Computed values

chalcopyrite LiInTe2 (space group I-42d, tetragonal) (gap: G0W0, wavelength: 589, thickness: 500) was studied in G0W0@r2SCAN, where its one-shot GW gap Eg to which the spectrum is adjusted equals 2.74 eV. As measured, LiInTe2 (I-42d) has a band gap of 1.5 eV (tetragonal, direct). MgSiB2O6 (space group R-3) (temperature: 300) was studied in Boltzmann equation in PET-MAD, on a structure that the potential relaxed and DFT didn't, where its MLIP-BTE ⟨κ_lat⟩ at 300 K equals 22.37 W/(m·K), its MLIP-BTE lattice thermal conductivity κL in the best-conducting direction at 300 K equals 26.01 W/(m·K), its lowest principal lattice thermal conductivity (LTC) at 300 K from a phonon BTE calculation with a machine learning potential (MLP) equals 15.11 W/(m·K), its ratio of maximum to minimum directional lattice thermal conductivity at 300 K from the Boltzmann transport equation with a machine learning interatomic potential equals 1.72, its mean phonon thermal conductivity κph at 300 K for isotopically pure material (Boltzmann transport, machine-learned force field) equals 22.97 W/(m·K) and its mean frequency-normalised phonon linewidth at 300 K from MLIP-based Boltzmann transport equals 0.76 %. SiBCP (space group P3m1) (carriers: electrons) was studied in a thermal average over PBEsol's bands (fitted to HSE06's), where its electron conductivity effective mass (HSE06) equals 0.355 mₑ. Cl2 K1 Na1 (space group R-3m, rhombohedral) was studied in r2SCAN+rVV10, where its ΔHf equals -2.20 eV atom⁻¹. Cu1 O3 Ra2 (space group Immm, orthorhombic) was studied in r2SCAN+U, where its bulk modulus K equals 82 GPa. Ge8 S3 Tl4 (space group P-3m1, trigonal) was studied in r2SCAN+rVV10, where its bulk modulus K equals 39 GPa. Ca1 Ge3 Te4(10-11) surface (space group R3m, rhombohedral) was studied in r2SCAN+rVV10, where its surface energy σ equals 0.43 J m-2. Within LDA, BaAcScZrO6 (space group C2/m) is found to have a magnetization M of 0.00 Bohr magnetons per atom.